Q: What does r2SCAN meta-GGA give for monoclinic MnZn4 [C2/m, monoclinic]?
A: The states at the Fermi level per eV per atom of its element (Mn 3d) is 0.61 and the states at the Fermi level per eV per atom of its element (Zn 3d) is 0.008.

Q: What does r2SCAN meta-GGA give for orthorhombic Ti3S4 [Cmmm, orthorhombic]?
A: The states at the Fermi level per eV per atom of its element (Ti 3d) is 1.17 and the states at the Fermi level per eV per atom of its element (S 3p) is 0.11.

Q: What does r2SCAN meta-GGA give for Sc2Pt3In5 [Cmc21]?
A: The states at the Fermi level per eV per atom of its element (Sc 3d) is 0.93, the states at the Fermi level per eV per atom of its element (Pt 5d) is 0.23, the states at the Fermi level per eV per atom of its element (In 5s) is 0.056 and the states at the Fermi level per eV per atom of its element (In 5p) is 0.40.

Q: What does r2SCAN meta-GGA give for MgTaNi14 [P4/mmm]?
A: The states at the Fermi level per eV per atom of its element (Ta 5d) is 0.34 and the states at the Fermi level per eV per atom of its element (Ni 3d) is 0.94.

Q: What does r2SCAN meta-GGA give for tetragonal LaRhAu2 [I4/mmm, tetragonal]?
A: The states at the Fermi level per eV per atom of its element (La 5d) is 0.26, the states at the Fermi level per eV per atom of its element (La 4f) is 0.024, the states at the Fermi level per eV per atom of its element (Rh 4d) is 0.13 and the states at the Fermi level per eV per atom of its element (Au 5d) is 0.019.

Task: estimate the r2SCAN meta-GGA result for rhombohedral Fr2TaPo3O12 [R-3m, rhombohedral].
Answer: states at the Fermi level per eV per atom of its element (Ta 5d) 0.12, states at the Fermi level per eV per atom of its element (Po 6p) 0.021 and states at the Fermi level per eV per atom of its element (O 2p) 0.18

Q: What does r2SCAN meta-GGA give for hexagonal KTl [P6_3/mmc, hexagonal]?
A: The states at the Fermi level per eV per atom of its element (Tl 6s) is 0.001 and the states at the Fermi level per eV per atom of its element (Tl 6p) is 0.28.

Task: estimate the r2SCAN meta-GGA result for orthorhombic Sr2Cu3In [Fmmm, orthorhombic].
Answer: states at the Fermi level per eV per atom of its element (Sr 4d) 0.53, states at the Fermi level per eV per atom of its element (Cu 3d) 0.094, states at the Fermi level per eV per atom of its element (In 5s) 0.052 and states at the Fermi level per eV per atom of its element (In 5p) 1.31

Task: estimate the r2SCAN meta-GGA result for tetragonal Y4RuPd3 [P4/mmm, tetragonal].
Answer: states at the Fermi level per eV per atom of its element (Y 4d) 0.46, states at the Fermi level per eV per atom of its element (Ru 4d) 0.22 and states at the Fermi level per eV per atom of its element (Pd 4d) 0.14

Q: What does r2SCAN meta-GGA give for orthorhombic Sc5MgPd6 [Immm, orthorhombic]?
A: The states at the Fermi level per eV per atom of its element (Sc 3d) is 0.66 and the states at the Fermi level per eV per atom of its element (Pd 4d) is 0.16.

Q: What does r2SCAN meta-GGA give for orthorhombic LaSc3Ga4 [Pmma, orthorhombic]?
A: The states at the Fermi level per eV per atom of its element (La 5d) is 0.85, the states at the Fermi level per eV per atom of its element (La 4f) is 0.098, the states at the Fermi level per eV per atom of its element (Sc 3d) is 0.81, the states at the Fermi level per eV per atom of its element (Ga 4s) is 0.040 and the states at the Fermi level per eV per atom of its element (Ga 4p) is 0.22.

Task: estimate the r2SCAN meta-GGA result for orthorhombic ZrMnGa [Imma, orthorhombic].
Answer: states at the Fermi level per eV per atom of its element (Zr 4d) 0.75, states at the Fermi level per eV per atom of its element (Mn 3d) 0.81, states at the Fermi level per eV per atom of its element (Ga 4s) 0.032 and states at the Fermi level per eV per atom of its element (Ga 4p) 0.20